Simulation summary

* ScPd4As2 (P42/mnm), (001) surface, 8.0 Å film: r2SCAN density of states within about 0.2 eV of the Fermi level 0.695 states/eV per atom
* intermetallic Ti3WRu4 (R-3m): PBEsol density of states within about 0.2 eV of the Fermi level 1.077 states/eV per atom, shear modulus (Hill average) 79.05 GPa, Young's modulus (Hill average) 214.8 GPa, elastic constant C11 368.7 GPa, elastic constant C12 204.1 GPa, elastic constant C13 187.6 GPa
* intermetallic NbGa (001) (I41/amd), 9.8-Å-thick slab: TM density of states within about 0.2 eV of the Fermi level 0.407 states/eV per atom
* Co3NiO8 (cobalt nickel oxide) (R-3m), 2D slab, 1 monolayer: LDA density of states within about 0.2 eV of the Fermi level 0.695 states/eV per atom, spin polarisation near the Fermi level -70.07 %, largest spin moment on one atom 0.755 μB
* intermetallic TiNi2Ga (110) (P4/mmm), 4.3-Å-thick slab: PBEsol density of states within about 0.2 eV of the Fermi level 0.741 states/eV per atom
* intermetallic Mo5Pt4 (110) (I4/mmm), 11.8-Å-thick slab: LDA density of states within about 0.2 eV of the Fermi level 1.059 states/eV per atom
* YNb2B6 (yttrium niobium boride) (P6/mmm), (10-10) surface plane, 14.1-Å-thick slab: HSE06 density of states within about 0.2 eV of the Fermi level 0.171 states/eV per atom
* Ni6Zn2C (nickel zinc carbide) (Fm-3m), (111) surface plane, 12.5-Å-thick slab: r2SCAN+rVV10 density of states within about 0.2 eV of the Fermi level 0.512 states/eV per atom
* intermetallic Zr2ZnAl (100) (I4/mmm), 4.3-Å-thick slab: r2SCAN density of states within about 0.2 eV of the Fermi level 1.642 states/eV per atom
* intermetallic Ag4In5 (100) (C2/m), 5.0-Å-thick slab: HSE06 density of states within about 0.2 eV of the Fermi level 0.397 states/eV per atom
* Heusler SnNi2Nb (110), 13.0-Å-thick slab: HSE06 density of states within about 0.2 eV of the Fermi level 0.401 states/eV per atom
* intermetallic CaIn2SnBi2 (110) (Pmc21), 8.5-Å-thick slab: PBEsol density of states within about 0.2 eV of the Fermi level 0.189 states/eV per atom